First-principles data

| Formula | Space group | System | expt. | Method | Remark | Result |
|---|---|---|---|---|---|---|
| ordered Ga0.25Sc0.75N | #215 | - | - | LDA | - | effective mass of electrons 0.37 m_e |
| ZrSi2O6 | #5 | [100] axis strained uniaxially by -2% | - | PBE | - | longest Si bond length in the first coordination shell 1.641 Å; mean lateral strain ε_lat 0.577 % |
| Ag3SnP7 | P21/m | +3% biaxial strain in the (001) plane | - | GLLB-SC | - | directional harmonic mean hole mass ⟨1/mh*⟩⁻¹ 0.890 m_e |
| 1T-HfSe2 | P-3m1 | - | - | r2SCAN+rVV10 | without LO-TO splitting | maximum zone-center phonon frequency (no LO-TO splitting) 222 cm⁻¹ |
| ordered Ga0.5Al0.5As | #8 | under uniaxial strain of +1.5% in the [100] direction, other dimensions fixed | - | LDA | - | calculated minimum direct band gap 0.790 eV |
| Si2CN4 | #41 | biaxial ε∥ = +1.2%, (001) plane | - | GFN1-xTB (tight binding) | - | calculated minimum direct band gap 3.944 eV |
| Pt7Si4 | #44 | biaxial ε∥ = -0.5%, (100) plane | - | PBEsol | - | calculated bandgap energy 0.00 eV |
| Nb3Ni4B7 | #63 | - | - | PBE | - | a-axis lattice constant 3.246 Å; unit-cell parameter b 18.33 Å; lattice parameter c 8.908 Å |
| SnHfS4 | #164 | - | - | rev-vdW-DF2 | - | wavenumber of the lowest-lying optical phonon at the Brillouin zone centre (negative if imaginary) 33.63 cm⁻¹ |
| ordered AlP0.5As0.5 | #6 | - | - | revPBE | - | effective mass of electrons 0.32 m_e |
| shandite Ni3Pb2S2 | - | biaxial ε∥ = -1.5%, (0001) plane | unstrained Ni3Pb2S2 (shandite, R-3m): a = 5.576, c = 13.658 Å; unstrained Ni3Pb2S2 (shandite, β, R-3m): density 8.867 g/cm³ (298 K, X-ray density) | r2SCAN | - | a-axis lattice constant 5.542 Å; lattice parameter c 13.81 Å; density ρ 8.876 g/cc; average nearest-neighbor distance ⟨dNN⟩ 2.346 Å; shortest S nearest-neighbour distance 2.170 Å; longest S bond length in the first coordination shell 2.170 Å |
| ScCo4Si | #187 | - | - | PBE | - | density ρ 6.588 g/cc; average nearest-neighbor distance ⟨dNN⟩ 2.431 Å; a-axis lattice constant 4.883 Å; lattice parameter c 3.768 Å; Sc-site bond length averaged over the 18 nearest neighbours 2.996 Å |